Calculated properties

- Si(111), with one H on each top Si atom, etch step (*Si)GeH3 + H(g) → *Si• + GeH4(g) (H• breaking the last Ge-Si back bond, from the Ge side), 1.15 nm² cell: rev-vdW-DF2//r²SCAN+rVV10 (remark: not checked against measurements) pre-reaction adsorption energy (negative = favorable) -0.06 eV, overall reaction energy (isolated reactants to isolated products) -0.89 eV, E(adsorbed products) − E(separated reactants) -1.10 eV, desorption energy E_des of the volatile product 0.21 eV
- unmodified α-Al2O3(0001) surface, etch step NF3(g) → F (on 1 Al) + NF2 (on 1 O) (NF3 breaking its N-F bond), 1.37 nm² cell: rev-vdW-DF2//r²SCAN+rVV10 (remark: not checked against measurements) pre-reaction adsorption energy, negative for a bound state -0.46 eV, energy of the product relative to the separated reactants -1.76 eV
- hydroxylated α-cristobalite SiO2(101) with 4.9 single silanols per nm², etch step (*O)2(*S)SiF + HF(g) → (*O)(*S)SiF2 + *OH (HF breaking the Si-O back bond; S in place of one of the site's O neighbours), 1.63 nm² cell: HSE06-D3(BJ)//r²SCAN+rVV10 (remark: not checked against measurements) pre-reaction adsorption energy, negative for a bound state -0.69 eV, energy of the product relative to the separated reactants 0.18 eV, reaction energy ΔE = E(product) − E(separated reactants), most favorable site found -0.21 eV
- germanium (100)-(2×1) surface, dimer dangling bonds each saturated by one H, reaction Ge-H* + Hf(NMe2)4 → Ge-NMe2* + HfH(NMe2)3 (ligand's swap with surface hydrogen), 1.28 nm² cell: ωB97M-V//r²SCAN+rVV10 (remark: not checked against measurements) adsorption energy prior to reaction, negative for binding -0.79 eV, reaction energy ΔE, separated reactants → separated products 0.84 eV, energy change from the separated reactants to the separated products, at the energetically preferred site found 0.75 eV, reaction energy to the adsorbed product state, referenced to the separated reactants, before desorption -0.11 eV, desorption energy of the gas-phase product 0.96 eV
- (0001) surface of β-Si3N4 covered by 6.0 NH2 and 6.0 NH per nm², reaction N-SiH2(NEt2)* + NH3 → N-SiH2(NH2)* + HNEt2 (co-reactant's ligand exchange; following N-H* + SiH2(NEt2)2 → N-SiH2(NEt2)* + HNEt2; the grafted Si is bonded to one NH of the surface), 1.50 nm² cell: HSE06-D3(BJ)//r²SCAN+rVV10 (remark: not checked against measurements) adsorption energy prior to reaction, negative for binding -0.30 eV, reaction energy ΔE, separated reactants → separated products 0.14 eV, reaction energy to the adsorbed product state, referenced to the separated reactants, before desorption -0.23 eV, desorption energy of the gas-phase product 0.37 eV
- otherwise hydrogen-covered silicon (110) surface, reaction PH3(g) → PH2* + H* (dissociative adsorption) at two bonded surface atoms (bare Ge and bare Ge), 1.25 nm² cell: r²SCAN+rVV10 (remark: not checked against measurements) adsorption energy prior to reaction, negative for binding -0.90 eV, E(product) − E(separated reactants) -1.74 eV
- hydroxylated rutile SnO2(110) with 4.7 terminal OH and 4.7 μ-OH per nm², reaction O-H* + GaMe3 → O-GaMe2* + CH4 (first ligand exchange), 1.29 nm² cell: RPBE//r²SCAN+rVV10 (remark: not checked against measurements; sensitive to the slab's thickness) adsorption energy prior to reaction, negative for binding 0.20 eV, reaction energy ΔE, separated reactants → separated products -1.15 eV, reaction energy to the adsorbed product state, referenced to the separated reactants, before desorption -1.05 eV, desorption energy of the gas-phase product -0.10 eV
- GaN(0001)-(2×2)-Ga_ad, clean surface, reaction H2(g) → H* + H* (dissociative adsorption; H goes to the Ga adatom and H to the Ga rest atom) at an adatom and the nearest rest atom (bare Ga and bare Ga), 1.05 nm² cell: r²SCAN+rVV10 (remark: not checked against measurements) adsorption energy prior to reaction, negative for binding -0.21 eV, E(product) − E(separated reactants) -1.28 eV
- otherwise H-covered 4H-SiC(0001) with bilayer steps, reaction C2H4(g) → C2H4* (addition to dangling bonds; one C atom bonds to each site) at an atom of a step's edge and the lower terrace's nearest (bare C and bare Si), 2.62 nm² cell: rev-vdW-DF2//r²SCAN+rVV10 (remark: not checked against measurements) adsorption energy prior to reaction, negative for binding -0.24 eV, E(product) − E(separated reactants) -3.79 eV
- α-AlF3(01-12) at the hexacoordinated surface site, ligand transfer F* + SiHCl(CH3)2 → Cl* + SiHF(CH3)2, which hands Cl to a top Al atom (originally bonded to 6 F), 1.92 nm² cell: HSE06-D3(BJ)//r²SCAN+rVV10 (remark: not checked against measurements) pre-reaction adsorption energy, negative for a bound state -1.04 eV, overall reaction energy, separated reactants to separated products -0.05 eV, reaction energy to the adsorbed products, referenced to the separated reactants, excluding desorption -1.51 eV, desorption energy of the volatile product 1.46 eV
- otherwise H-covered Si(001)-2×1, with one As atom just under the site, reaction Ge2H6(g) → GeH3* + GeH3* (dissociative adsorption) at the two atoms of one dimer (bare Si and bare Si), 2.36 nm² cell: HSE06-D3(BJ)//r²SCAN+rVV10 (remark: not checked against measurements) adsorption energy prior to reaction, negative for binding -0.64 eV
- (100) HfF4, ligand transfer F* + Ga(NMe2)3 → NMe2* + GaF(NMe2)2, which hands NMe2 to a top Hf atom (originally bonded to 6 F), 1.52 nm² cell: r²SCAN+rVV10 (remark: not checked against measurements) pre-reaction adsorption energy, negative for a bound state -2.77 eV, overall reaction energy, separated reactants to separated products -0.05 eV, reaction energy to the adsorbed products, referenced to the separated reactants, excluding desorption -2.20 eV, desorption energy of the volatile product 2.15 eV
- clean Si(001)-2×1 with a single P atom at the nearest non-bonded equivalent surface site, reaction Si2H6(g) → Si2H5* + H* (dissociative adsorption) at the two atoms of one dimer (bare Si and bare Si), 2.36 nm² cell: RPBE//r²SCAN+rVV10 (remark: not checked against measurements) adsorption energy prior to reaction, negative for binding 0.12 eV, E(product) − E(separated reactants) -1.68 eV